[DFT-r2SCAN] HfTi6Mn2 (C2/m): stiffness coefficient c44 = 45.0 GPa, stiffness coefficient c55 = 59.5 GPa, stiffness coefficient c66 = 57.6 GPa, stiffness coefficient c15 = -16.7 GPa, stiffness coefficient c25 = 1.1 GPa, stiffness coefficient c35 = 11.4 GPa
[r²SCAN+rVV10] HfSnS₄ (hafnium tin sulfide) (C2/m): stiffness coefficient c11 = 33.6 GPa, stiffness coefficient c12 = 16.3 GPa, stiffness coefficient c13 = 25.8 GPa, stiffness coefficient c22 = 147 GPa, stiffness coefficient c23 = 25.0 GPa, stiffness coefficient c33 = 88.3 GPa
[DFT-r2SCAN] La₂NiP₂ (lanthanum nickel phosphide) (P6₃/mmc): stiffness coefficient c11 = 151 GPa, stiffness coefficient c12 = 64.6 GPa, stiffness coefficient c13 = 71.4 GPa, stiffness coefficient c33 = 148 GPa, stiffness coefficient c44 = 59.3 GPa
[DFT-r2SCAN] La₃AgIn₃Ge₂ (lanthanum silver indium germanide) (P-62m): stiffness coefficient c11 = 90.8 GPa, stiffness coefficient c12 = 50.6 GPa, stiffness coefficient c13 = 47.5 GPa, stiffness coefficient c33 = 122 GPa, stiffness coefficient c44 = 48.8 GPa
[r²SCAN+rVV10] TlAlTe₂ (thallium aluminum telluride) (I4/mcm): stiffness coefficient c11 = 43.0 GPa, stiffness coefficient c12 = 19.3 GPa, stiffness coefficient c13 = 17.1 GPa, stiffness coefficient c33 = 74.0 GPa, stiffness coefficient c44 = 19.2 GPa, stiffness coefficient c66 = 14.9 GPa
[r²SCAN+U] La₂MgMoO₆ (lanthanum magnesium molybdenum oxide) (P-1): stiffness coefficient c44 = 80.8 GPa, stiffness coefficient c55 = 69.2 GPa, stiffness coefficient c66 = 50.6 GPa, stiffness coefficient c14 = 19.4 GPa, stiffness coefficient c15 = -3.1 GPa, stiffness coefficient c16 = -8.1 GPa
[DFT-r2SCAN] intermetallic Sr₁₂Ag₆Al (Im-3): stiffness coefficient c11 = 34.1 GPa, stiffness coefficient c12 = 13.5 GPa, stiffness coefficient c44 = 9.0 GPa
[r²SCAN+rVV10] C₈H₁₀Br₂Cl₄N₆O₂Pd (P-1): stiffness coefficient c45 = 0.3 GPa, stiffness coefficient c46 = -0.4 GPa, stiffness coefficient c56 = 1.8 GPa
[r²SCAN+rVV10] C₂₀H₄₀N₄P₂ (P-1): stiffness coefficient c24 = 0.1 GPa, stiffness coefficient c25 = -1.3 GPa, stiffness coefficient c26 = -1.4 GPa, stiffness coefficient c34 = -3.0 GPa, stiffness coefficient c35 = -0.6 GPa, stiffness coefficient c36 = 0.2 GPa
[DFT-r2SCAN] CrP2O8 (C2/c): stiffness coefficient c46 = -8.4 GPa
[DFT-r2SCAN] Ag6Ge2O7 (P21): stiffness coefficient c46 = -1.1 GPa
[r²SCAN+rVV10] PdO₂F₂ (P-1): stiffness coefficient c24 = -5.6 GPa, stiffness coefficient c25 = -5.2 GPa, stiffness coefficient c26 = 5.6 GPa, stiffness coefficient c34 = -9.8 GPa, stiffness coefficient c35 = -9.2 GPa, stiffness coefficient c36 = 6.7 GPa